DFT results

antipolar orthorhombic (Pbca) ZrO2 with La on 12.5% of the cation sites and compensating vacancies on 3.12% of the O sites, with the dopants clustered on neighbouring sites, fully relaxed Zr28La4O62 supercell | HSE06 on r²SCAN+rVV10 geometries (remark: not checked against measurements; the polar phase is strongly distorted) | energy relative to the polar orthorhombic Pca2_1 phase: -10.4 meV per formula unit
the reaction SiCH3* → CH3* + Si* on Ni(111) | r²SCAN+rVV10//rev-vdW-DF2 (remark: the same calculation in rev-vdW-DF2 missed its lab check) | forward barrier E_a,fwd, referenced to the adsorbed reactant: 1.46 eV
Cu2O(100) surface bearing 5.6 bridging OH groups per nm², representing the native oxide of copper, reaction C4H10O3P* + H2O → BuPO3H2 + OH* at a full inhibitor layer of butylphosphonic acid (bound by BuPO3H2 + OH* → PC4H10O3* + H2O; 5.6 per nm²), in-plane cell area 1.43 nm² | r²SCAN+rVV10 | O–Cu bond length of the newly formed bond in the product: 1.91 Å
β-carborundum, Ag_Si center, charge state 0, 3 unpaired spins, defect concentration 1e20 cm⁻³ | r²SCAN + T-matrix and Boltzmann transport (remark: this method missed its lab check; leaves out scattering by the defect's spin or reorientation) | average defect scattering rate of 2 THz phonons from the force-constant difference alone: 0.12 ns⁻¹ | average defect scattering rate of 3 THz phonons from the force-constant difference alone: 0.71 ns⁻¹ | average defect scattering rate of 4 THz phonons from the force-constant difference alone: 3.0 ns⁻¹ | average defect scattering rate of 6 THz phonons from the force-constant difference alone: 67 ns⁻¹ | average defect scattering rate of 8 THz phonons from the force-constant difference alone: 120 ns⁻¹ | average defect scattering rate of 12 THz phonons from the force-constant difference alone: 83 ns⁻¹
amorphous-phase InGaZnO4, Ga atom (bonded to 4 O at 1.83 to 1.86 Å) (the lower in coupling of 2 such), no defects, quench #8 | r²SCAN with semicore states (remark: such values missed their lab check; a learned potential made the glass) | C_Q(⁷¹Ga): 12.4 MHz
CoSi (P213), free-standing 2.41 nm thick (100) film, 44 atomic layers, both faces Co/Si-terminated and cut 0.87 Å above the next Co/Si layer, 300 K, current along the more conductive in-plane <100> axis, by projection on atomic spheres | r2SCAN (remark: magnetic here, unlike the bulk, perhaps spuriously; functionals differ widely on its moments) | G_layer/G_total (ballistic, layer 37 from the top, Co): 6.4 % | G_layer/G_total (ballistic, layer 38 from the top, Si): 0.5 % | G_layer/G_total (ballistic, layer 39 from the top, Si): 0.5 % | G_layer/G_total (ballistic, layer 40 from the top, Co): 6.5 % | G_layer/G_total (ballistic, layer 41 from the top, Co): 12.3 % | G_layer/G_total (ballistic, layer 42 from the top, Si): 1.5 %
[MoO4]2- + H4SiO4 = [MoO3(H2SiO4)]2- + H2O (aqueous), ligand, in any protonation state: silicate | ωB97M-V/SMD//B3LYP-D4 with no outer waters (remark: not checked against measurements, and ωB97M-V/SMD's mean absolute error on binding constants is 8.1 log units) | logarithmic equilibrium constant log K at 25 °C: -3.0 | Δ_rG° at 25 °C: 17.3 kJ/mol
Mo thermal ALD on Mo(110) with Mo(CH2CHCH2)4 as the precursor and (CH3)3CNH2 as the co-reactant, doses: 10 Pa for 2 s then 100 Pa for 10 s, with 5 s purges | a mean-field microkinetic model on rev-vdW-DF2 (worse than guessing on published processes) (remark: this model missed its lab check; the precursor already loosens a ligand as it lands; the model has no sink for the precursor's carbon, so any that stays limits growth; no growth of Mo, with solid C favoured; that may be false, as this functional puts deposition too far uphill) | net number of Mo atoms deposited per unit area per cycle at 200 °C: 0.00 atoms/nm² | net number of Mo atoms deposited per unit area per cycle at 300 °C: 0.00 atoms/nm² | net number of Mo atoms deposited per unit area per cycle at 400 °C: 0.00 atoms/nm²